First-principles data

Formula  Space group  System  Method  Density of states N(E) averaged over approximately E$_F$ ± 0.2 eV [states/eV per atom]
Li2ZnSi  P63/mmc  (0001) surface, 4.1 Å film  rVV10  0.136